First-principles data

orthorhombic Sb2Se3 (Pnma), Na on Sb's site, on the 4c site with 6 Se neighbours at a mean 2.95 Å / r²SCAN+rVV10 with HSE06 band edges / zero phonon line (hole capture at charge -1) 0.71 eV / relaxation energy (hole capture at charge -1) 0.43 eV / mean phonon energy (hole capture at charge -1) 3 meV / lower bound on the Huang Rhys factor (hole capture at charge -1) 126.7 / classical barrier to nonradiative capture (hole capture at charge -1) 0.05 eV
hexagonal GaN, zinc atom occupying a gallium lattice site / DD-RSH-CAM (remark: this method missed its lab check on levels) / zero phonon line (electron capture at charge 0) 2.96 eV / relaxation energy (electron capture at charge 0) 0.63 eV / mean phonon energy (electron capture at charge 0) 53 meV / lower bound on the Huang Rhys factor (electron capture at charge 0) 11.8 / classical barrier to nonradiative capture (electron capture at charge 0) 2.14 eV / emission peak if radiative (electron capture at charge 0) 2.33 eV